Simulation summary

At the r²SCAN+rVV10 level, orthorhombic RbGaC9Te2 (Fmmm, no. 69) shows a magnetic moment of 0.0 μB per atom.

At the r²SCAN+rVV10 level, orthorhombic BaTi3Sb4 (Fmmm, no. 69) shows a magnetic moment of 0.0 μB per atom.

At the DFT (r2SCAN) level, cubic V7Te (Im-3m, no. 229) shows a magnetic moment of 0.0 μB per atom.

At the DFT (r2SCAN) level, Cr2VMo2O12 (Pbcn) (remark: the magnetic order is undecided) shows a magnetic moment of 0.0 μB per atom.

At the DFT (r2SCAN) level, monoclinic CdIn3GeN5 (P2_1, no. 4) shows a magnetic moment of 0.0 μB per atom.

At the hybrid DFT (HSE06) level, tetragonal CuZn2BS4 (I-42m, no. 121) shows a magnetic moment of 0.0 μB per atom.

According to DFT (r2SCAN), cubic Hf4C3 (Pm-3m, no. 221) has a magnetic moment of 0.0 μB per atom.

According to DFT (PBEsol), orthorhombic Sc2Ni2In (Cmmm, no. 65) has a magnetic moment of 0.0 μB per atom.

According to DFT (r2SCAN), trigonal Rb2Zn3Mo6O16 (P-3m1, no. 164) has a magnetic moment of 0.0 μB per atom.

At the DFT (r2SCAN) level, monoclinic Ta4Rh9Pt7 (Pm, no. 6) shows a magnetic moment of 0.1 μB per atom.

According to DFT (r2SCAN), TlZnBO3 (P-1) has a magnetic moment of 0.0 μB per atom.

According to HSE06+D3, Ca5SnS6 (P-3m1) has a magnetic moment of 0.0 μB per atom.

At the DFT (r2SCAN) level, rhombohedral AlCr3O6 (R-3, no. 148) shows a magnetic moment of 0.0 μB per atom.

At the DFT (r2SCAN) level, Li17Zn15N16 (Cmm2) shows a magnetic moment of 0.0 μB per atom.

At the r²SCAN+rVV10 level, triclinic Cr2Sn3O8(P2O7)2 (P-1, no. 2) shows a magnetic moment of 0.0 μB per atom.

According to r²SCAN+rVV10, GdHg15Be4AsSe19 (P1) (remark: the magnetic order is undecided) has a magnetic moment of 0.2 μB per atom.